Computed values

compound & symmetry & case & method & work function Φ [eV] \\
\hline
ordered TiIn$_{0.8}$Al$_{0.2}$ & P4/mmm & (105) slab & r2SCAN meta-GGA & 4.22 \\